DFT results

1. protonolysis reaction Ta(CH3)2Cl2F(g) + HF(g) → Ta(CH3)Cl2F2(g) + CH4(g): transition-state theory with Eckart tunneling on PW6B95-D3(BJ)//ωB97X-D3(BJ) (remark: the same calculation in ωB97M-V missed its lab check on rates) log₁₀[k∞(100 °C)/(cm³ molec⁻¹ s⁻¹)] -15.9, log₁₀[k∞(200 °C)/(cm³ molec⁻¹ s⁻¹)] -15.4, log₁₀[k∞(300 °C)/(cm³ molec⁻¹ s⁻¹)] -15.0, log₁₀[k∞(400 °C)/(cm³ molec⁻¹ s⁻¹)] -14.7
2. gas-phase abstraction Mo((CH3)3CN)2(N(CH3)2)2 + H → Mo((CH3)3CN)2(CH3NCH2)(N(CH3)2) + H2: transition-state theory with Eckart tunneling on PW6B95-D3(BJ)//ωB97X-D3(BJ) (remark: not checked against measurements) log₁₀[k∞(100 °C)/(cm³ molec⁻¹ s⁻¹)] -11.3, log₁₀[k∞(200 °C)/(cm³ molec⁻¹ s⁻¹)] -11.2, log₁₀[k∞(300 °C)/(cm³ molec⁻¹ s⁻¹)] -11.1, log₁₀[k∞(400 °C)/(cm³ molec⁻¹ s⁻¹)] -11.0
3. gas-phase oxidative addition WCp2 + HCl → WHCp2Cl: transition-state theory with Eckart tunneling on PBE0-D3(BJ)//ωB97X-D3(BJ) (remark: the same calculation in ωB97M-V missed its lab check on rates; needs a change of spin, so may be far slower; overstated, as the saddle lies below the reactants; may be far slower at low pressure; strong spin-orbit coupling is left out) log10 of the high-pressure-limit rate constant (cm³ molecule⁻¹ s⁻¹) for the triplet pathway at 100 °C -9.8, log10 of the high-pressure-limit rate constant (cm³ molecule⁻¹ s⁻¹) for the triplet pathway at 200 °C -10.3, log10 of the high-pressure-limit rate constant (cm³ molecule⁻¹ s⁻¹) for the triplet pathway at 300 °C -10.7, log10 of the high-pressure-limit rate constant (cm³ molecule⁻¹ s⁻¹) for the triplet pathway at 400 °C -10.9
4. gas-phase ligand exchange CoCp2 + Al(CH3)3 → Co(CH3)Cp + Al(CH3)2Cp: transition-state theory with Eckart tunneling on ωB97M-V//ωB97X-D3(BJ) (remark: not checked against measurements; in ωB97M-V at 300 °C it's limited by the products' separation, so only an upper bound; needs a change of spin, so may be far slower; another path, which needs no crossing of spins, may set the rate) log10 of the second-order rate constant (cm^3 molecule^-1 s^-1) for the S = 3/2 pathway at 100 °C in the infinite-pressure limit -21.1, log10 of the second-order rate constant (cm^3 molecule^-1 s^-1) for the S = 3/2 pathway at 200 °C in the infinite-pressure limit -18.2, log10 of the second-order rate constant (cm^3 molecule^-1 s^-1) for the S = 3/2 pathway at 300 °C in the infinite-pressure limit -16.6, log10 of the second-order rate constant (cm^3 molecule^-1 s^-1) for the S = 3/2 pathway at 400 °C in the infinite-pressure limit -16.0
5. the gas-phase protolysis Ti(CH3O)I3 + CH3OH → Ti(CH3O)2I2 + HI: transition-state theory with Eckart tunneling on ωB97M-V//ωB97X-D3(BJ) (remark: this method missed its lab check on rates) log₁₀[k∞(100 °C)/(cm³ molec⁻¹ s⁻¹)] -15.6, log₁₀[k∞(200 °C)/(cm³ molec⁻¹ s⁻¹)] -15.3, log₁₀[k∞(300 °C)/(cm³ molec⁻¹ s⁻¹)] -15.1, log₁₀[k∞(400 °C)/(cm³ molec⁻¹ s⁻¹)] -14.9
6. gas-phase reaction Mo(cyclo[CH2CHCHCHCHCHCH])(CO)2 + Si(OH)2(OSiH3)2 → MoH(cyclo[CH2CHCHCHCHCHCH])(OSi(OH)(OSiH3)2)(CO)2, second reactant: a molecular model of a geminal silanol; surface modeled: silica: transition-state theory with Eckart tunneling on ωB97M-V//ωB97X-D3(BJ) (remark: not checked against measurements; overstated, as the saddle lies below the reactants) log₁₀[k∞(100 °C)/(cm³ molec⁻¹ s⁻¹)] -16.0
7. formation of PtHCl2F(CO)2 from PtCl2(CO)2 and HF by gas-phase oxidative addition: transition-state theory with Eckart tunneling on PW6B95-D3(BJ)//ωB97X-D3(BJ) (remark: the same calculation in ωB97M-V missed its lab check on rates; a far lower saddle may exist; may be far slower at low pressure) log₁₀[k∞(100 °C)/(cm³ molec⁻¹ s⁻¹)] -54.9, log₁₀[k∞(200 °C)/(cm³ molec⁻¹ s⁻¹)] -46.0, log₁₀[k∞(300 °C)/(cm³ molec⁻¹ s⁻¹)] -40.2, log₁₀[k∞(400 °C)/(cm³ molec⁻¹ s⁻¹)] -36.1
8. protonolysis reaction Al(C2H5)(OH)2(g) + H2O(g) → Al(OH)3(g) + C2H6(g): transition-state theory with Eckart tunneling on PBE0-D3(BJ)//ωB97X-D3(BJ) (remark: the same calculation in ωB97M-V missed its lab check on rates) log₁₀[k∞(100 °C)/(cm³ molec⁻¹ s⁻¹)] -12.2, log₁₀[k∞(200 °C)/(cm³ molec⁻¹ s⁻¹)] -12.4, log₁₀[k∞(300 °C)/(cm³ molec⁻¹ s⁻¹)] -12.5, log₁₀[k∞(400 °C)/(cm³ molec⁻¹ s⁻¹)] -12.5